Calculations on the etch step (*Ge)SiH2F + HCl(g) → *GeH + SiH2ClF(g) (HCl breaking the last Si-Ge back bond) on Ge(111), with one H on each top Ge atom (1.25 nm² cell) with r²SCAN+rVV10 (remark: its k-points omit Γ, so the gap may be too wide) yield a vacuum-referenced energy of the slab's lowest unoccupied state after reaction and desorption of any volatile product of -3.21 eV.
Calculations on the etch step (*Si)3CH + HCl(g) → (*Si)3CCl + H2(g) (HCl replacing H) on 4H-SiC(000-1), with one H on each top C atom (0.98 nm² cell) with HSE06-D3(BJ)//r²SCAN+rVV10 (remark: on the hexagonally stacked one of this polytype's two terraces) yield a vacuum-referenced energy of the slab's lowest unoccupied state after reaction and desorption of any volatile product of -1.49 eV.